HSE06 predicts that a C atom (bonded to 4 Si at 1.84 to 1.91 Å; bonded to the added Si; 2.3 Å into the 4H-SiC from the interface) at Si on C's site (charge +4; 2.4 Å into the 4H-SiC from the interface) in a stack of SiO2/4H-SiC(11-20) interface (remark: one small model of the interface; includes a wider rearrangement of the stack; atoms move off their sites) has a ground-state IAO charge of C of -1.05 e.